rhombohedral Mg$_3$Si$_9$B$_{36}$C (space group R3m) was studied in HSE06+SOC, where its intrinsic electrical conductivity divided by the relaxation time at 900 K equals 0.00051 ×10¹⁸ per Ω m s.
monoclinic BaPt$_2$P$_3$ (space group P2$_1$/c) was studied in HSE06+SOC, where its intrinsic electrical conductivity divided by the relaxation time at 300 K equals 0.00026 ×10¹⁸ per Ω m s, its intrinsic electrical conductivity divided by the relaxation time at 600 K equals 0.065 ×10¹⁸ per Ω m s and its intrinsic electrical conductivity divided by the relaxation time at 900 K equals 0.55 ×10¹⁸ per Ω m s.
Within r²SCAN+SOC, Cu2CdSnSe2S2 (space group C2) (remark: The undoped crystal's own electrons and holes change the coefficient by 10 μV/K or more up to 10¹⁹ per cm³ at 300 K, up to 10²⁰ at 600 K and up to 10²⁰ at 900 K, and the second set's often at heavier doping and lower temperature too. Those values, of which some even have their sign reversed, hang on the gap, and on giving electrons and holes the same relaxation time. r2SCAN usually makes a gap too narrow. HSE06 gives these bands a gap of 0.83 eV) is found to have a σ/τ (undoped, best-conducting axis, 300 K) of 0.16 ×10¹⁸ per Ω m s, a σ/τ (undoped, best-conducting axis, 600 K) of 1.1 ×10¹⁸ per Ω m s, a σ/τ (undoped, best-conducting axis, 900 K) of 2.5 ×10¹⁸ per Ω m s, an undoped electrical conductivity over relaxation time along the second principal axis at 300 K of 0.13 ×10¹⁸ per Ω m s, an undoped electrical conductivity over relaxation time along the second principal axis at 600 K of 0.89 ×10¹⁸ per Ω m s and an undoped electrical conductivity over relaxation time along the second principal axis at 900 K of 2.2 ×10¹⁸ per Ω m s.
HfS2 (space group R-3m) was studied in HSE06+SOC, where its intrinsic electrical conductivity divided by the relaxation time at 900 K equals 0.00026 ×10¹⁸ per Ω m s.